Simulation summary

RPBE ΔSCF on r2SCAN+rVV10 geometries gives a surface N atom (bonded to 3 Ti, and to Ta of the adsorbate; 0.2 Å above the adsorbate-free surface's top heavy atom) beside the adsorbed product of the step N-H* + Ta(NMe2)5 → N-Ta(NMe2)4* + HNMe2 on TiN(111) with a full NH adlayer extending the nitrogen sublattice (coverage 1.08 per nm²) (remark: its lab check passed, but had no case like this; an idealized termination; the product may have lower forms) a core-level N 1s binding energy (from the Fermi level, calibrated to one measured line) of 396.43 eV and a core-level N 1s binding-energy shift (relative to the substrate's own line) of -0.79 eV.

RPBE ΔSCF on r2SCAN+rVV10 geometries gives an N atom (bonded to C and Mo, and to 2 Ru of the surface) of intact adsorbed Mo(NtBu)2(NMe2)2 on clean Ru(0001) (coverage 0.63 per nm²) (remark: its lab check passed, but had no case like this; partly dissociated, with a bond stretched by over 18%) a core-level N 1s binding energy (from the Fermi level, calibrated to one measured line) of 397.16 eV.

HSE06 ΔSCF on r2SCAN+rVV10 geometries gives a surface N atom (bonded to 2 H and Si, and to Hf of the adsorbate; donating an H bond to N; 0.1 Å below the adsorbate-free surface's top heavy atom; one of 3 alike) beside the adsorbed product of the step Hf-N-H* + Si2Cl6 → Hf-N-Si(SiCl3)Cl2* + HCl (earlier: HfCl4 binds at N-H and loses Cl as HCl, then NH3 replaces the grafted group's Cl with NH2, releasing HCl (three times); SiCl3 = trichlorosilyl) on NH2- and NH-covered beta-phase Si3N4(0001) (6.0 and 6.0 per nm², respectively) (coverage 0.67 per nm²) (remark: its lab check passed, but had no case like this; the product may have lower forms) a core-level N 1s binding energy (from the vacuum level of the adsorbate-free surface, calibrated to one measured line) of 402.47 eV and a core-level N 1s binding-energy shift (relative to the substrate's own line) of 2.04 eV.

r2SCAN ΔSCF on r2SCAN+rVV10 geometries predicts that an N atom (bonded to 2 C and Zr, and to Si of the surface) of intact adsorbed ZrCp(NMe2)3 on F-covered Si(100)-p(2×1) with all dimers doubly occupied (one F per dimer Si) (coverage 0.85 per nm²) (remark: its lab check passed, but had no case like this; at best metastable, as a reacted form is lower) has a core-level N 1s binding energy (from the vacuum level of the adsorbate-free surface, calibrated to one measured line) of 404.88 eV.

r2SCAN ΔSCF on r2SCAN+rVV10 geometries predicts that an N atom (in C12H29N3Ta; bonded to 2 C and Ta; one of 2 alike) of the adsorbed product of the step O-H* + Ta(NtBu)(NEt2)3 → O-Ta(NtBu)(NEt2)2* + HNEt2 on amorphous HfO2 with a surface OH density of 6.7 nm⁻² (coverage 0.84 per nm²) (remark: its lab check passed, but had no case like this; one small patch, and a learned potential made the glass; the product may have lower forms) has a core-level N 1s binding energy (from the vacuum level of the adsorbate-free surface, calibrated to one measured line) of 401.78 eV.

HSE06 ΔSCF on r2SCAN+rVV10 geometries gives an N atom (bonded to 2 H and N, and to Ga of the surface; donating an H bond to N; one of 2 alike) of intact adsorbed N2H4 on bare GaN(10-10) (coverage 1.01 per nm²) (remark: its lab check passed, but had no case like this) a core-level N 1s binding energy (from the vacuum level of the adsorbate-free surface, calibrated to one measured line) of 406.49 eV and a core-level N 1s binding-energy shift (relative to the substrate's own line) of 4.71 eV.

r2SCAN ΔSCF on r2SCAN+rVV10 geometries gives an N atom (bonded to 2 C and Ta, and to Zr of the surface; one of 2 alike) of intact adsorbed Ta(NMe2)5 on clean m-ZrO2(-111) (coverage 0.75 per nm²) (remark: its lab check passed, but had no case like this; partly dissociated, with a bond stretched by over 18%) a core-level N 1s binding energy (from the vacuum level of the adsorbate-free surface, calibrated to one measured line) of 402.64 eV.

HSE06 ΔSCF on r2SCAN+rVV10 geometries gives an N atom (in a molecule with no bond to the surface; bonded to 2 H and C; accepting an H bond from O) of intact adsorbed BuNH2 on α-cristobalite SiO2(101) surface with 2.4 OSi(CH3)3 and 2.4 OH groups per nm² (coverage 0.61 per nm²) (remark: its lab check passed, but had no case like this; one of several forms of this termination) a core-level N 1s binding energy (from the vacuum level of the adsorbate-free surface, calibrated to one measured line) of 404.13 eV.

HSE06 ΔSCF on r2SCAN+rVV10 geometries predicts that an N atom (in C9H24HfN3; bonded to 2 C and Hf; one of 3 alike) of the adsorbed product of the step O-H* + Hf(NEtMe)4 → O-Hf(NEtMe)3* + HNEtMe on hydroxylated α-Al2O3(0001), with 5.1 terminal OH and 5.1 bridging OH per nm² (coverage 0.73 per nm²) (remark: its lab check passed, but had no case like this; the product may have lower forms) has a core-level N 1s binding energy (from the vacuum level of the adsorbate-free surface, calibrated to one measured line) of 402.49 eV.

PBEsol ΔSCF on r2SCAN+rVV10 geometries gives an N atom (in C12H30MoN4; bonded to 2 C and Mo, and to W of the surface) of reacted Mo(NtBu)2(NMe2)2 (split into C10H24MoN3 (on W) and C2H6N (on W)) on clean W(110) (coverage 0.67 per nm²) (remark: its lab check passed, but had no case like this; other products may be lower) a core-level N 1s binding energy (from the Fermi level, calibrated to one measured line) of 398.27 eV.

r2SCAN ΔSCF on r2SCAN+rVV10 geometries predicts that an N atom (in C4H13N2Si; bonded to 2 C and Si; accepting an H bond from O) of the adsorbed product of the step O-H* + SiH(NMe2)3 → O-SiH(NMe2)2* + HNMe2 on hydroxylated wurtzite ZnO(10-10), with 3.0 terminal OH, 3.0 bridging OH and 3.0 H2O per nm² (coverage 0.75 per nm²) (remark: its lab check passed, but had no case like this; the product may have lower forms) has a core-level N 1s binding energy (from the vacuum level of the adsorbate-free surface, calibrated to one measured line) of 403.60 eV.

PBEsol ΔSCF on r2SCAN+rVV10 geometries predicts that a surface N atom (bonded to 5 Ta, and to Ti of the adsorbate; 0.6 Å below the adsorbate-free surface's top heavy atom) beside intact adsorbed Ti(OiPr)4 on clean (100) facet of the cubic polymorph of TaN (distorted structure) (coverage 0.65 per nm²) (remark: its lab check passed, but had no case like this; the thin slab distorts; the surface is metastable, as it has a lower form; the slab is probably too thin, so it may be 0.4 eV off) has a core-level N 1s binding energy (from the Fermi level, calibrated to one measured line) of 398.50 eV and a core-level N 1s binding-energy shift (relative to the substrate's own line) of -0.14 eV.

r2SCAN ΔSCF gives an added N atom (bonded to 2 Si at 1.64 to 1.67 Å and 1 Ti at 1.98 Å; 1.9 Å into the amorphous SiO2 from the electrode's outer plane) at N on O's site (1.9 Å into the amorphous SiO2 from the electrode's outer plane) in a stack of amorphous SiO2 layer between (001)-oriented TiN electrodes with an additional 1.7 oxygen atoms per square nanometre (remark: atoms' shifts narrowly missed their lab check; one small model of the interface) a core-level N 1s binding energy (from the Fermi level, calibrated to one measured line) of 396.22 eV and a core-level N 1s binding-energy shift (relative to the mean line inside the electrode without the defect) of -1.01 eV.